* P at the Cu(111)/TiN(111) coincidence interface with N-terminated TiN, one solute per 0.66 nm² of interface, lattice-matched at 4:3 surface cells with a 30° twist, mismatch strain of -2.4% and -2.4% taken up by TiN: DFT (PBEsol) (remark: not checked against measurements; an idealized interface, with no sites tried inside the TiN) E_seg at the most favorable segregation site, relative to a substitutional site in bulk Cu (negative if bound) -0.35 eV
* In at the Σ17(410)[001] STGB in fcc Cu, one solute per 0.79 nm² of boundary area: RPBE (remark: the same calculation in r2SCAN missed its lab check) E_seg at the most favorable segregation site, relative to a substitutional site in bulk Cu (negative if bound) -0.96 eV
* Ti at the Cu/SiO2 coincidence phase boundary, (111) plane of Cu against the O-terminated (0001) plane of α-quartz SiO2, substituting for Cu on the interface plane, one solute atom per 0.66 nm², matched at 4:1 surface cells, rotated by 0°, SiO2 strained by 2.8% and 2.8%: r2SCAN meta-GGA (remark: not checked against measurements; an idealized interface, with no sites tried inside the SiO2; the solute relaxes over 1 Å off that site) impurity segregation energy with respect to the substitutional position in bulk Cu (negative = attractive) -1.92 eV
* Co at the coincidence interface of Cu(111) with Ru(0001), one solute atom per 0.72 nm², matched at 13:12 surface cells, rotated by 16.1°, Ru strained by -2.7% and -2.7%: r2SCAN meta-GGA (remark: not checked against measurements; an idealized interface, with no sites tried inside the Ru) E_seg at the most favorable segregation site, relative to a substitutional site in bulk Cu (negative if bound) -0.15 eV
* Ti at the coincidence interface of Cu(111) with Ta-terminated WC-type TaN(0001), substituting on the most open Cu site, one solute atom per 0.66 nm², matched at 4:3 surface cells, rotated by 30°, TaN strained by -0.6% and -0.6%: r2SCAN meta-GGA (remark: not checked against measurements; an idealized interface, with no sites tried inside the TaN) impurity segregation energy with respect to the substitutional position in bulk Cu (negative = attractive) -0.35 eV
* interfacial W in the Cu(111)/bcc-Ta(110) coincidence-lattice supercell, 0.78 nm² of interface per solute atom, supercell with 14:10 surface cells, rotation angle 10.2°, in-plane strains in Ta of 3.1% and -2.7%: DFT (PBEsol) (remark: not checked against measurements; an idealized interface, with no sites tried inside the Ta) E_seg at the most favorable segregation site, relative to a substitutional site in bulk Cu (negative if bound) -1.12 eV
* interfacial S in the Cu(111)/Si3N4(0001) coincidence interface (beta polymorph of Si3N4), most stable interstitial site, 0.50 nm² per solute atom, 9:1 coincidence of surface unit cells, 0° in-plane rotation, strain in Si3N4 of -0.3% and -0.3%: r2SCAN meta-GGA (remark: not checked against measurements; an idealized interface, with no sites tried inside the Si3N4) impurity segregation energy with respect to the substitutional position in bulk Cu (negative = attractive) -0.69 eV
* Sn at the coincidence interface of Cu(111) with Al-terminated wurtzite AlN(0001), substituting for Cu 1.3 Å from the interface plane, one solute atom per 0.72 nm², matched at 13:9 surface cells, rotated by 13.9°, AlN strained by -2.2% and -2.2%: r2SCAN meta-GGA (remark: not checked against measurements; an idealized interface, with no sites tried inside the AlN) impurity segregation energy with respect to the substitutional position in bulk Cu (negative = attractive) -0.39 eV
* zirconium at the coincidence interface joining Cu(111) to a graphene bilayer, area per solute 0.66 nm², commensurate at 12:13 surface cells, twist angle of 16.1°, in-plane strains of -1.5% and -1.5% in the graphene: RPBE+D4 (remark: not checked against measurements; an idealized interface, with no sites tried inside the graphene) E_seg at the most favorable segregation site, relative to a substitutional site in bulk Cu (negative if bound) -1.13 eV
* In at the Cu(111)/Ta2N(0001) coincidence interface (trigonal Ta2N, Ta-terminated), one solute per 0.72 nm² of interface, lattice-matched at 13:9 surface cells with a 13.9° twist, mismatch strain of -1.2% and -1.2% taken up by Ta2N: DFT (PBEsol) (remark: not checked against measurements; an idealized interface, with no sites tried inside the Ta2N) E_seg at the most favorable segregation site, relative to a substitutional site in bulk Cu (negative if bound) -0.25 eV
* Ta at the metal/ceramic-type coincidence boundary joining Cu(111) to the Si-terminated (111) face of 3C-SiC, one solute per 0.72 nm² of interface, lattice-matched at 13:9 surface cells with a 13.9° twist, mismatch strain of -1.4% and -1.4% taken up by SiC: RPBE (remark: not checked against measurements; an idealized interface, with no sites tried inside the SiC) E_seg at the most favorable segregation site, relative to a substitutional site in bulk Cu (negative if bound) -0.99 eV
* Ru at the Cu(111)/Ti(0001) coincidence interface, 0.66 nm² of interface per solute atom, supercell with 4:3 surface cells, rotation angle 30°, in-plane strains in Ti of -0.6% and -0.6%: r2SCAN meta-GGA (remark: not checked against measurements; an idealized interface, with no sites tried inside the Ti) E_seg at the most favorable segregation site, relative to a substitutional site in bulk Cu (negative if bound) -1.17 eV